Computed values

According to HSE06 hybrid DFT, P_{Sn} in antifluorite SnCa₂ (1 in 8) (remark: doubtful: the k-mesh, or the interpolation on it, may be too coarse) has a computed widest gap near the Fermi level of 0.806 eV, a net spin moment of the cell of 0.250 μB and a largest spin moment on one atom of 0.009 μB. In experiments on undoped SnCa2 (Pnma), the band gap is 0.9 eV (298 K).
At the DFT (PBEsol) level, Oᵢ⁰ in Al₆CuTi₇ (space group P2/m) (28-atom cell, from the pure elements) shows a formation energy of -3.73 eV.
According to DFT (PBEsol), Ba_{Nb} in NbO (space group Pm3̄m) (1 in 12) has a substitution energy of 3.59 eV.
At the r2SCAN meta-GGA level, W₅Ta (1 0 0) (space group C2/m) (4.8 Å film) shows a mean distance to the nearest neighbour of 2.627 Å, a distance between the film's outermost nuclei of 2.984 Å and a shortest distance between two atoms of 2.586 Å.
According to r2SCAN meta-GGA, Be substituting for Sn in Au5Sn (space group R32) (1 in 4) has a density of states within about 0.4 eV of the Fermi level of 0.277 states/eV per atom.
According to r2SCAN meta-GGA, Al_{Si} in Ga₃Ba₂Si (space group Fmmm) (1 in 4) has a lattice constant a of 8.723 Å, a lattice constant b of 10.27 Å, a lattice constant c of 15.14 Å, a mean distance from the doped site to its 3 nearest neighbours of 2.533 Å and a change in volume per atom of 1.431 %.
According to r2SCAN+rVV10, the (100) surface of HgZnTe2 (space group Pmn21) (6.6 Å film) has an electron affinity of 3.80 eV.
At the r2SCAN meta-GGA level, V_{Y}⁰ (16-fold site) in NiCo₆Fe₂Y₃ (space group C2/m) (36-atom cell) shows a mean outward shift of the defect site's first shell of neighbours of -0.046 Å and a largest shift of a host atom of 0.559 Å.
At the r2SCAN meta-GGA level, MgBa₂S₂I₂ (space group I4/mmm) shows an elastic constant C33 of 47.72 GPa, an elastic constant C44 of 14.38 GPa, a Poisson's ratio (Hill average) of 0.258, a longitudinal speed of sound in a polycrystal of 3.639 km/s, a transverse speed of sound in a polycrystal of 2.079 km/s and an elastic Debye temperature of 216.5 K.
According to DFT (PBEsol), Sr_{La} in In₅AgLa (space group P4/mmm) (1 in 4) has a density of states within about 0.4 eV of the Fermi level of 0.462 states/eV per atom.
At the DFT (PBEsol) level, Hf_{Y} in AlScY₂N₄ (space group C2/m) (1 in 8) shows a substitution energy of -0.92 eV.
At the DFT (PBEsol) level, CuIr₂Sc₃ (1 0 0) (space group Cmmm) (6.8 Å film) shows a density of states within about 0.2 eV of the Fermi level of 0.655 states/eV per atom.
According to r2SCAN meta-GGA, Hf3ZrIr4Sb4 (space group P-42m) has a formation energy of -0.75 eV/atom.
At the DFT (PBEsol) level, ZnAgAu₂ (1 1 0) (space group P4/mmm) (6.3 Å film) (remark: doubtful) shows a density of states within about 0.2 eV of the Fermi level of 0.259 states/eV per atom.
According to DFT-LDA, F_{O} in Zr₃O (space group P6₃22) (1 in 6) (remark: doubtful: it includes the strain energy of another functional's geometry) has a substitution energy of 2.11 eV.
At the r2SCAN meta-GGA level, Ir₆MoV (space group P6̄m2) shows a density of states within about 0.4 eV of the Fermi level of 0.515 states/eV per atom.